Computed values

Calculations on CuAl2-type CrSb₂ with DFT-PBE yield a lattice constant a of 6.535 Å and a lattice constant c of 5.761 Å.
With DFT-PBE, we obtain for antiperovskite Fe₃ZnC a density of states within about 0.4 eV of the Fermi level of 0.853 states/eV per atom, a spin polarisation near the Fermi level of -49.05 % and a largest spin moment on one atom of 1.453 μB.
Calculations on a Se_Te center (site 1 of 2) in CsTe₂O₆ (R3̄m) (1/8 substitution) with DFT-PBEsol yield a density of states within about 0.4 eV of the Fermi level of 0.027 states/eV per atom.
With B3LYP, we obtain for the (110) face of ordered Mg₀.₆Zn₀.₄O (I4/mmm) (6.4 Å thick film) an electron affinity of 1.95 eV.
With DFT-PBEsol, we obtain for an O_N center in a sheet of BN (1/16 substitution) a work function of 1.43 eV.
With PET-OMat-S (machine-learned potential), we obtain for TaWMo₃P₅ (P3m1) an elastic constant C44 of 178.9 GPa and a Poisson's ratio (Hill average) of 0.231.
Calculations on a Sn_Ge center (site 5 of 9) in ordered Ge₀.₇₅Si₀.₂₅ (P3m1) (1/27 substitution) with PET-MAD-S 1.6 (machine-learned potential) yield a substitution energy of 0.36 eV.
With PBE+D3(BJ), we obtain for a 2D slab of ordered WS₁.₅Se₀.₅ (P2₁/m) (2 layers thick) an electron affinity of 4.13 eV.
With r2SCAN+rVV10, we obtain for SnBiSbTe₄ (C2/m) a mean spacing of the layers of 14.11 Å.
With optB86b-vdW, we obtain for the (110) face of fluorite-type PtAl₂ (Fm3̄m) (6.3 Å thick film) a density of states within about 0.2 eV of the Fermi level of 0.544 states/eV per atom.
With DFT-PBEsol, we obtain for Al3PAsSb (Cm) a shortest distance between two atoms of 2.374 Å.
With DFT-r2SCAN, we obtain for Zr3NbC4 (R-3m) a lattice constant a of 3.286 Å and a lattice constant c of 32.27 Å.
Calculations on the (11-20) surface of InGaZnO4 (R3m) (5.0 Å film) with PBE+D3 yield an ionization potential of 5.80 eV.
Calculations on the (11-20) surface of Ga2PAs (P3m1) (7.8 Å film) with DFT-PBEsol yield a surface energy of 0.66 J/m².
Calculations on a Co_Li center (site 1 of 2) in Li₂TaNbO₆ (R3) (1/8 substitution) with DFT-PBEsol yield a substitution energy of 3.94 eV.
With HSEsol, we obtain for a 2D slab of In₃GaSe₃S (Cm) (1-layer-thick film) (remark: doubtful) an ionization potential of 6.51 eV.